We ran B3LYP-D4/C-PCM on the second transition state of the Si-N bond-breaking wet-etch reaction of Si(NHSiH3)2(NH2)-NHSiH3 (SiN_x cluster model) with aqueous H2F3⁻ (3 further explicit waters, etchant at 1 mol/L, associative path; at this point: 2 H transfers) and found that its Si–N(leaving group) distance is 1.742 Å and its magnitude of the imaginary vibrational frequency is 848 cm-1.
We ran B3LYP-D4/C-PCM on the fifth intermediate in the aqueous cleavage of the Si-N bond of Si(NH2)2(OH)-NHSiH3 (a cluster model of silicon nitride) by H3PO4 (4 further explicit waters, etchant at 1 mol/L, associative path; at this point: adduct) and found that its Si–N(leaving group) distance is 1.972 Å.
When the fourth intermediate in the aqueous cleavage of the Si-N bond of Si(NH2)F2-NHSiH3 (a cluster model of silicon nitride) by HO2⁻ (keeping its O-O bond) (3 further explicit waters, etchant at 1 mol/L, associative path; at this point: adduct) is calculated with B3LYP-D4/C-PCM, the Si–N(leaving group) distance is 1.984 Å.
When the first transition state in the aqueous cleavage of the Si-N bond of Si(OSiH3)(NH2)2-NHSiH3 (a cluster model of silicon oxynitride) by HF with HCl (3 further explicit waters, etchant at 1 mol/L, its parts already together, associative path; at this point: Si-F forms and 4 H transfers) is calculated with B3LYP-D4/C-PCM, the Si–N(leaving group) distance is 1.697 Å, the magnitude of the imaginary vibrational frequency is 192 cm-1, the length of the forming Si–F bond is 2.368 Å and the angle between the incoming and leaving groups at the reaction center is 82 °.
When the third stable intermediate on the aqueous OH⁻ pathway for Si-N bond breaking in SiF3-NHSiH3 as a cluster model of silicon nitride (6 further explicit waters, etchant at 1 mol/L, associative path; at this point: adduct) is calculated with B3LYP-D4/C-PCM, the Si–N(leaving group) distance is 2.009 Å.
When the fourth transition state in the aqueous cleavage of the Si-N bond of Si(OH)3-NHSi(NH2)3 (a cluster model of silicon nitride) by water (helped by H3PO4) (3 further explicit waters, etchant at 1 mol/L, associative path; at this point: Si-N breaks and H transfer) is calculated with B3LYP-D4/C-PCM, the Si–N(leaving group) distance is 2.361 Å and the magnitude of the imaginary vibrational frequency is 156 cm-1.